| Compound | Space group | Case | Theory | Remark | Result |
|---|---|---|---|---|---|
| gas-phase reaction Zr(NMe2)3(NEtMe) → Zr(NHMe)(NMe2)3 + C2H4 | - | - | CCSD(T)//PBE0-D3(BJ) | not checked against measurements | activation enthalpy at 298 K (one step) 272.0 kJ/mol |
| Ga$_{2}$O$_{3}$ in the amorphous phase | - | O atom (bonded to 3 Ga at 1.83 to 1.95 Å), defect-free, quenched sample 4 | HSE06 on r²SCAN geometries | such values missed their lab check; a learned potential made the glass | quadrupole coupling C_Q of ¹⁷O 7.01 MHz |
| amorphous Al2O3 | - | one Ne atom, at one cell's bottleneck, in a ring of 5 Al and 5 O atoms, centred 1.81 Å from the nearest atom of the undisturbed glass, closest contact Ne to O 2.13 Å | PBE0-D3(BJ) on r²SCAN+rVV10 geometries | not checked against measurements; a learned potential made the glass; bonds of the glass change | barrier to permeation (highest point of the easiest path through the glass, relative to the free gas) 2.79 eV; barrier to diffusion (highest point of the easiest path through the glass, relative to the lowest site) 2.25 eV |
| HfN | Fm-3m | vacancy-mediated migration of Ni, on N's site, paired with a vacancy of N, rich limits set by the pure elements or spontaneous vacancies, ignoring other compounds | r2SCAN meta-GGA | this method missed its lab check; diffusion in real samples may be far faster | activation energy of diffusion with equilibrium vacancies (Hf-rich) 3.21 eV; activation energy of diffusion with equilibrium vacancies (N-rich) 4.09 eV |
| an O vacancy with added NH near the interface of amorphous SiO2 on amorphous InGaZnO4 (model 2) | - | 0.5 Å into the amorphous InGaZnO4 from interface 1 | r2SCAN meta-GGA | one site in one model; includes a wider rearrangement of the stack; a lower structure may be missing; the passivant doesn't stay bonded at the defect; not checked against measurements | binding energy (positive if bound) relative to a free NH radical (charge +2 before and after) 1.90 eV |
| SiHOC(CH$_{3}$)(CHC(CH$_{3}$)(O))* → acac* + SiH* on Mo(111) | - | acac: acetylacetonate | RPBE//rev-vdW-DF2 | not checked against measurements | reaction energy (each species adsorbed separately) -0.54 eV |
| reaction Ru(PhEt)(chd)* → Ru(cyclo[CH2CHCHCHCHCH])(PhEt)* + H* on Ru(0001) precovered with 5.0 H per nm² | - | 1.59 nm² cell, PhEt: ethylbenzene, chd: 1,3-cyclohexadiene | RPBE//rev-vdW-DF2 | the search may have missed a lower arrangement of the layer | energy of the transition state less that on the clean surface, both relative to the gas 0.36 eV |
| CSi | P6$_{3}$mc | slip by 1/3[2-1-10] on the (0001) plane, in the shuffle set | PBEsol on r²SCAN geometries | not checked against measurements | unstable stacking fault energy (also relaxed sideways) 3573 mJ/m² |
| wurtzite GaN with Li on 2.08% of the cation sites and Ti on 4.17% of the cation sites | - | stress-free, one quasi-random Ga45Ti2LiN48 cell | HSE06 hybrid DFT | not checked against measurements | static permittivity perpendicular to c (at fixed strain) 9.67; static permittivity along c (at fixed strain) 10.92 |
| bare Ir(111) | - | O atom (bonded to H and C) of intact adsorbed HCOOH, coverage 0.98 per nm² | r²SCAN+rVV10 | - | bond length O-H 1.01 Å; bond length O-C 1.29 Å; height above the adsorbate-free surface's top heavy atom 3.0 Å |
| the gas-phase abstraction AlF3 + SiH3 → AlF2 + SiH3F | - | - | ωB97X-D3(BJ) | - | Al-F distance (reacting bond in the first reactant) 1.64 Å; Al-F Mayer bond order (reacting bond in the first reactant) 1.15; Hirshfeld charge on the Al in the first reactant 0.86 e |
| zinc-blende GaAs | F-43m | Si on Ga's site next to a vacancy of As, net spin 0 μB at charge +2 and 1 μB at charge +1, in a metastable form at charge +2 | HSE06 hybrid DFT | one charge is never the lowest (negative U); the pair isn't bound at some charges; such energies were too low in their lab check | vertical emission energy if radiative (electron capture at charge +2) 0.33 eV; vertical photoionization energy (hole release from charge +2) 1.01 eV |
| a-Ga-Zn-O (cation ratio Ga:Zn = 1:5) | - | O atom (bonded to 2 Ga and 1 Zn; 3.04 Å from the defect) at an O vacancy holding two H (charge 0; as two H on metals; the missing O was bonded to 2 Ga and 1 Zn; nearest metals Ga at 1.7 Å, Zn at 1.9 Å, Ga at 2.9 Å, Zn at 3.4 Å and Zn at 3.6 Å) | LAK on r²SCAN geometries | such values missed their lab check; a learned potential made the glass; includes a lasting rearrangement of the glass | quadrupole coupling C_Q of ¹⁷O 5.47 MHz |
| aqueous etch step in which water breaks the Ge-H bond of SiGe (modeled as the cluster Ge(SiH$_{3}$)$_{3}$-H) | - | 3 further explicit waters, in pure water, direct path with no adduct | ωB97M-V/SMD//B3LYP-D4 | this method missed its lab check; ωB97M-V's barriers for Ge and SiGe are far above those from measured etch rates | Gibbs energy barrier at 25 °C (largest rise from the reactants or any minimum reached first) 196.5 kJ/mol; log10 of the Eyring rate per bond in s⁻¹ (25 °C, in pure water) -21.6 |
| Ag at the Σ5 (310)[001] symmetric tilt grain boundary of Cu (fcc) | - | substituting for Cu, 1.24 solute atoms per nm² | PBEsol + Landauer transport | the same calculation in r2SCAN missed its lab check on pure metals' clean boundaries | specific resistance added to the clean boundary's 0.005 fΩ m²; specific resistance 0.157 fΩ m²; mean electron reflection probability 15.2 %; Landauer conductance per area 0.9723 ×10¹⁵ S/m² |
| Si | Fd-3m | periodically ordered alloy containing 1 B_Si per 8 Si lattice sites, neutral Si7B cell of symmetry P-43m, in shear on (111) along [11-2], other stresses relaxed | r2SCAN meta-GGA | - | true shear stress (at 38.5% shear strain) 7.85 GPa |
| O vacancy filled by one H in amorphous In-Ga-Zn oxide, In:Ga:Zn atomic ratio 1:1:2 | - | mean over sites | DD-PBE0 | a learned potential made the glass; not checked against measurements | lowest single-hop barrier (charge +1, from H on metal to a hydroxyl) 1.28 eV; lowest single-hop barrier (charge +1, H moves among the metals) 1.80 eV |
| amorphous In-Ga-Zn oxide (In:Ga:Zn = 1:4:1) | - | O atom (bonded to 3 Ga; 2.23 Å from the defect) at an O vacancy holding one H (charge -1; as H on metal; the missing O was bonded to 3 Ga; nearest metals Ga at 1.5 Å, Ga at 1.6 Å, Ga at 2.1 Å, Ga at 2.7 Å and Ga at 3.4 Å) | HSE06 on r²SCAN geometries | such values missed their lab check; a learned potential made the glass; metals trap two of the electrons, and in HSE06 such forms are almost never as stable as charge +1 | quadrupole coupling C_Q of ¹⁷O 5.35 MHz |
| the reactant complex of the gas-phase reaction Hf(CH3O)3Cp + SiF(OH)(OSiH3)2 → Hf(OSiF(OSiH3)2)(CH3O)3 + CpH | - | singlet; second reactant: a molecular model of a silanol beside a fluoride; surface modeled: silica | PW6B95-D3(BJ)//ωB97X-D3(BJ) | not checked against measurements | enthalpy at 298 K relative to the separated reactants -66.3 kJ/mol |
| an isolated pair of neutral Ru and Sb atoms | - | lowest electronic state found | scalar-relativistic r²SCAN | - | highest occupied orbital energy (0.8 Å apart) -3.71 eV; highest occupied orbital energy (0.9 Å apart) -4.97 eV; highest occupied orbital energy (1 Å apart) -5.45 eV; highest occupied orbital energy (1.1 Å apart) -5.18 eV; highest occupied orbital energy (1.2 Å apart) -4.70 eV; highest occupied orbital energy (1.3 Å apart) -3.70 eV |
| antipolar Pbca-HfO$_{2}$ with 3.12% of the host cations replaced by cobalt and 1.56% of the oxygen sites left vacant to compensate | - | stress-free, one quasi-random Hf31CoO63 cell | r²SCAN+rVV10 | not checked against measurements | energy relative to the polar Pca21 phase -16.5 meV per formula unit |
| gaseous SiH(NEt2)2 | - | name: bis(diethylamido)hydridosilicon | binary-encounter-Bethe (BEB) theory on Hartree-Fock orbitals with an ωB97M-V threshold | not checked against measurements | peak total electron-impact ionization cross section 29.0 Å²; electron energy at the peak of the ionization cross section 74 eV |
| Si$_{4}$O$_{5}$N$_{2}$/Si(001) interface | - | Si dangling bond (backed by three Si, a centre of the Pb family) near the interface, 0.9 Å into the Si from interface 1, total charge 0, reaction: Si• + HF → Si-F + H | RPBE | one path at one site in one model; the released atom ends up bonded, not free; not checked against measurements | reaction energy (final less initial state) -0.66 eV |
| a-InGaZnO$_{4}$ cooled at a rate of 270 × 10¹² K/s | - | O atom (bonded to 1 In, 1 Ga and 1 Zn at 1.91 to 2.08 Å), defect-free, quenched sample 5 | r2SCAN meta-GGA | such values missed their lab check; a learned potential made the glass | quadrupole coupling C_Q of ¹⁷O -3.53 MHz; field-gradient asymmetry η 0.86 |